Computed values

DFT (r2SCAN) gives B2 iron monoaluminide (no spin) a density of 5.99 g/cm³, a cohesive energy of 4.20 eV/atom and a states at Fermi level of 1.362 per eV per atom. Experiment gives FeAl (Pm-3m) a density of 5.56 g/cm³.

DFT (r2SCAN) gives Mg2GeO4 in Fd-3m a density of 4.39 g/cm³, an energy above competing phases of -18 meV/atom and a cohesive energy of 5.23 eV/atom. Measurements on it find a density of 4.389 g/cm³ (spinel, single crystal, 298 K).

DFT (r2SCAN) gives cubic Mg1 Os2 Ta1 in Fm-3m a density of 15.89 g/cm³, an energy above competing phases of 82 meV/atom, a cohesive energy of 6.71 eV/atom and a states at Fermi level of 0.75 per eV per atom.

DFT-PBEsol predicts that Ho3Pt2Al4 in P-6 has a density of 9.43 g/cm³, an energy above competing phases of 18 meV/atom and a states at Fermi level of 0.54 per eV per atom.

DFT-PBEsol predicts that Lu2Ti4Ga3N3 in Cmcm has a density of 7.94 g/cm³, an energy above competing phases of -10 meV/atom and a states at Fermi level of 0.44 per eV per atom.

r2SCAN+rVV10 predicts that trigonal I1 In1 Mg1 O6 in P321 has a density of 5.79 g/cm³, an energy above competing phases of -92 meV/atom and a cohesive energy of 4.05 eV/atom.

DFT-PBEsol gives tetragonal ordered Hf0.2Zr0.8Ta0.4Nb0.6Al6 in I4mm a density of 5.05 g/cm³, an energy above competing phases of 23 meV/atom and a states at Fermi level of 0.26 per eV per atom.

DFT (r2SCAN) gives cubic Al1 O1 Zr3 in Pm-3m a density of 6.02 g/cm³, an energy above competing phases of 156 meV/atom, a cohesive energy of 5.97 eV/atom and a states at Fermi level of 1.00 per eV per atom.

DFT (r2SCAN) gives W7ReC8 in P-6m2 a density of 15.74 g/cm³, an energy above competing phases of -1 meV/atom, a cohesive energy of 7.93 eV/atom and a states at Fermi level of 0.10 per eV per atom.

DFT (r2SCAN) gives α-Si3N4 in P31c a density of 3.19 g/cm³, an energy above competing phases of -497 meV/atom and a cohesive energy of 6.02 eV/atom. In the lab, it shows a density of 3.19 g/cm³ (α) and a cohesive energy of 3993.2 kJ/mol, or 5.9124 eV per atom (α).

DFT (r2SCAN) gives ZrAl3 in P4/mmm a density of 4.13 g/cm³, an energy above competing phases of 9 meV/atom, a cohesive energy of 4.63 eV/atom and a states at Fermi level of 0.27 per eV per atom. Measurements on ZrAl3 (tetragonal, I4/mmm) find a density of 4.1 g/cm³.

DFT (r2SCAN) predicts that hexagonal Al1 C2 Nb2 Zr1 in P6_3/mmc has a density of 6.43 g/cm³, an energy above competing phases of 2 meV/atom, a cohesive energy of 6.97 eV/atom and a states at Fermi level of 0.25 per eV per atom.

DFT (r2SCAN) predicts that hexagonal Hf5 Ti1 Zr3 in P6_3/mcm has a density of 10.30 g/cm³, a cohesive energy of 5.91 eV/atom and a states at Fermi level of 0.74 per eV per atom.

DFT (r2SCAN) gives orthorhombic Hf1 In2 Rh2 Ru1 in Cmmm a density of 11.98 g/cm³, an energy above competing phases of 6 meV/atom, a cohesive energy of 5.39 eV/atom and a states at Fermi level of 0.23 per eV per atom.

DFT-PBEsol gives hexagonal P1 Y3 in P6_3/mmc a density of 4.39 g/cm³, an energy above competing phases of 107 meV/atom and a states at Fermi level of 1.02 per eV per atom.

DFT (r2SCAN) predicts that cubic ordered Ga0.25Al0.75N in P-43m has a density of 4.03 g/cm³, an energy above competing phases of 20 meV/atom and a cohesive energy of 5.46 eV/atom.

DFT (r2SCAN) gives hexagonal H1 Se1 Y1 in P6_3/mmc a density of 5.59 g/cm³, an energy above competing phases of 27 meV/atom and a cohesive energy of 4.63 eV/atom.

DFT (r2SCAN) gives hexagonal C2 Ge1 Ta1 Ti2 in P6_3/mmc a density of 8.21 g/cm³, a cohesive energy of 6.96 eV/atom and a states at Fermi level of 0.349 per eV per atom.

r2SCAN+rVV10 predicts that Cd7SnTe8 in F-43m has a density of 5.56 g/cm³, an energy above competing phases of 71 meV/atom and a cohesive energy of 2.45 eV/atom.

DFT (r2SCAN) gives i-MAX Lu2Mo4Ga3C3 a density of 9.39 g/cm³, an energy above competing phases of -61 meV/atom, a cohesive energy of 5.66 eV/atom and a states at Fermi level of 0.40 per eV per atom.

DFT (r2SCAN) predicts that orthorhombic Cu1 Nb2 Si2 in Immm has a density of 7.00 g/cm³, an energy above competing phases of 24 meV/atom, a cohesive energy of 5.77 eV/atom and a states at Fermi level of 0.42 per eV per atom.

r2SCAN+rVV10 predicts that triclinic B4C (tetraboron carbide) in P-1 has a density of 2.55 g/cm³, an energy above competing phases of -43 meV/atom and a cohesive energy of 6.69 eV/atom. Experimentally, B12C3 (boron carbide type, R-3m) has a density of 2.52 g/cm³. Experimentally, B4C (R-3m) has a cohesive energy of 3020 kJ/mol.

DFT (r2SCAN) gives Ti2Si in I4/mcm a density of 4.44 g/cm³, an energy above competing phases of -1 meV/atom, a cohesive energy of 5.39 eV/atom and a states at Fermi level of 0.43 per eV per atom.

DFT (r2SCAN) gives cubic Ta3 Ti1 W4 in Im-3m a density of 16.59 g/cm³, a cohesive energy of 7.59 eV/atom and a states at Fermi level of 1.001 per eV per atom.